Simulation summary

Calculations on MeSO3H adsorbed on Mo(110), with half a layer of O in threefold hollows (2×1) (coverage 0.89 per nm², intact) with r2SCAN+rVV10 (remark: at best metastable, as a reacted form is lower in r2SCAN+rVV10) yield a Bader charge on the adsorbate (net, positive for electron loss) of 0.01 e and a ΔWF on adsorption of -0.23 eV.
With r2SCAN+rVV10, we obtain for RuO4 on 1 ML CH3-capped Si(111) (one CH3 atop each top Si) (molecularly adsorbed at 0.87 per nm²) (remark: the gap nearly closes, so it's sensitive to the cell and method; at best metastable, as a reacted form is lower in r2SCAN+rVV10) a Bader charge on the adsorbate (net, positive for electron loss) of -0.36 e, a VL shift upon adsorption of 1.41 eV and an absolute net spin population of the adsorbate from Hirshfeld analysis of 0.35 μB.
Calculations on SiH3SiH2 adsorbed on W(110) with rev-vdW-DF2 (remark: an adsorbate has partly split) yield a Bader charge on the adsorbate (net) of -0.89 e, a ΔΦ upon adsorption (1 adsorbate per 1.14 nm²) of -0.31 eV and a maximum harmonic vibrational wavenumber of the adsorbate of 2150 cm⁻¹.
Calculations on CH3CH2CH2C adsorbed on the ScSi (010) face terminated by scandium and silicon (c axis shortest, b axis longest) with rev-vdW-DF2 (remark: the program warned about an electronic state) yield a Bader charge on the adsorbate (net) of -1.77 e, a ΔΦ upon adsorption (1 adsorbate per 1.16 nm²) of -0.08 eV and a maximum harmonic vibrational wavenumber of the adsorbate of 2999 cm⁻¹.